First-principles data

## Hf3 Se8 Ti1 (No. 166)
r²SCAN+rVV10 results
d<sub>NN</sub>(Ti–Se): 2.59 angstrom
d<sub>NN</sub>(Hf–Se): 2.66 angstrom

## Ge3 Pt4 Sn1 Sr2 (No. 115)
r²SCAN results
volume-normalized absorption cross section of a small nanosphere in water (400–700 nm): 30 μm²/μm³
volume-normalized absorption cross section of a small nanosphere in water (700–1350 nm): 5.0 μm²/μm³

## Co1 Cr1 P2 (No. 11)
r²SCAN results
3d-projected local density of states at the Fermi level per eV per chromium atom: 0.67
3d-projected local density of states at the Fermi level per eV per cobalt atom: 0.80
3p-projected local density of states at the Fermi level per eV per phosphorus atom: 0.26

## Au2 In2 Mg1 (No. 59)
r²SCAN results
C11: 126 GPa
C12: 47.2 GPa
C13: 61.8 GPa
C22: 125 GPa
C23: 72.8 GPa
C33: 110 GPa

## TbMg (Pm-3m)
r²SCAN results
incompressibility: 40 GPa

## Bi1 Pd1 Sb1 (No. 216), 121Sb nuclear gamma resonance (NGR) spectrum
r²SCAN+rVV10 results
isomer shift (IS) at the Sb site relative to InSb: -2.33 mm/s
Sb quadrupole interaction eQV_zz: 0.00 mm/s

## Co1 Ge2 Sr1 (No. 63)
r²SCAN results
average Bader charge of Sr: 1.33 e
average Bader charge of Co: -0.43 e
average Bader charge of Ge: -0.45 e

## F5 Fr1 Pd1 (No. 74)
r²SCAN results
r²SCAN energy gap without spin-orbit interaction: 0.45 eV

## Ba6 In2 O1 Pt1 (No. 225)
r²SCAN results
position of the reflectivity dip: 410 nm
reflectance at the dip minimum: 26 %

## Rb2Mg5Pb3 (I4/mmm)
r²SCAN results
450 nm reflectance: 56 %
550 nm reflectance: 57 %
633 nm reflectance: 54 %
650 nm reflectance: 53 %

## Ni2Sb (P4/nmm), 121Sb Mössbauer spectrum
r²SCAN results
isomer shift (IS) at the Sb site relative to InSb: 1.58 mm/s
Sb quadrupole interaction eQV_zz: 3.14 mm/s
Sb-site V<sub>zz</sub>: -7.17 ×10²¹ V/m²
Sb-site field-gradient asymmetry parameter: 0.00

## Cl6 Cr1 Cs1 Mg1 (No. 149)
r²SCAN+U+rVV10 results
effective mass of holes in the a–b plane: 8.1 m0
m*<sub>h</sub>,∥c: 27 m0

## Ca5 In1 Si2 (No. 140)
r²SCAN results
net spin moment: 0.00 μB per atom

## Al4 O7 Zn1 (No. 15)
r²SCAN shifted to the HSE06 gap results
long-wavelength limit of the optical refractive index n<sub>∞</sub>: 1.64
high-frequency relative permittivity: 2.68
RI at 589 nm: 1.65
birefringence in the long-wavelength limit: 0.024
birefringence (λ = 589 nm): 0.025
Abbe coefficient: 65

## Ni2 P3 Ti4 (No. 38)
r²SCAN results
interband contribution to ε<sub>2</sub> at 0.5 eV: 66
interband contribution to ε<sub>2</sub> at 0.75 eV: 42
interband contribution to ε<sub>2</sub> at 1 eV: 37
interband contribution to ε<sub>2</sub> at 1.25 eV: 37
interband contribution to ε<sub>2</sub> at 1.5 eV: 28
interband contribution to ε<sub>2</sub> at 2 eV: 19

## Ru3 Zr5 (No. 123)
r²SCAN results
mean Bader basin volume V<sub>Bader</sub> of Zr: 15.9 Å^3
mean Bader basin volume V<sub>Bader</sub> of Ru: 22.7 Å^3

## Ac1 Ba1 Np1 O6 (No. 163)
r²SCAN shifted to the HSE06 gap+SOC results
long-wavelength limit of the optical refractive index n<sub>∞</sub>: 1.97
high-frequency relative permittivity: 3.89
RI at 589 nm: 2.04
birefringence in the long-wavelength limit: 0.141
birefringence (λ = 589 nm): 0.157
Abbe coefficient: 17

## Ba4GaON3 (Pbca)
r²SCAN results
unsigned quadrupole coupling constant (QCC) of O: 0.933 MHz
highest O NQR frequency: 0.261 MHz

## Al1 Fe1 Mn1 Ta1 (No. 216)
r²SCAN results
incompressibility: 150 GPa

## F6 Ga1 Pt1 (No. 2)
r²SCAN results
2p orbital population per F atom (occupied states): 5.5
DOS-weighted average of E − E<sub>VBM</sub> over occupied F 2p states: -4.38 eV

## Ge1 Rh1 (No. 14)
r²SCAN results
Rh-site V<sub>zz</sub>: 3.95 ×10²¹ V/m²
Rh-site field-gradient asymmetry parameter: 0.74
Ge-site V<sub>zz</sub>: -8.36 ×10²¹ V/m²
Ge-site field-gradient asymmetry parameter: 0.82
unsigned quadrupole coupling constant (QCC) of Ge: 39.6 MHz
highest Ge NQR frequency: 6.23 MHz

## Pd1 Pt3 Sc4 (No. 123)
r²SCAN results
plasma energy: 6.30 eV
Fermi velocity v<sub>F</sub> (rms): 6.98 ×10⁵ m/s
ρλ: 8.90 ×10⁻¹⁶ Ω m²
ħω_p,min: 6.28 eV
largest principal plasma frequency: 6.34 eV
ρλ product along the best axis: 8.68 ×10⁻¹⁶ Ω m²

## Ir1 Rh1 Sr2 Zn6 (No. 166)
r²SCAN results
d<sub>NN</sub>(Rh–Zn): 2.40 angstrom
d<sub>NN</sub>(Ir–Zn): 2.44 angstrom
d<sub>NN</sub>(Sr–Zn): 3.37 angstrom

## Hf3 P4 V4 (No. 71)
r²SCAN results
average Bader charge of Hf: 1.50 e
average Bader charge of V: 0.73 e
average Bader charge of P: -1.85 e